DD-RSH-CAM gives Ge-site Ni (NiGe) in rutile GeO$_{2}$ in P4$_{2}$/mnm a minimum Ni–O interatomic distance in charge state +2 of 1.84 Å, a displacement of Ni from the lattice site in charge state +2 of 0.31 Å, a minimum Ni–O interatomic distance in charge state +1 of 1.92 Å, a displacement of Ni from the lattice site in charge state +1 of 0.00 Å, a minimum Ni–O interatomic distance in charge state -1 of 1.94 Å and a displacement of Ni from the lattice site in charge state -1 of 0.00 Å.

DFT-HSE06 predicts that Ni on Al's site in MgAl2O4 spinel in Fd-3m has a minimum Ni–O interatomic distance in charge state -2 of 2.09 Å and a displacement of Ni from the lattice site in charge state -2 of 0.00 Å.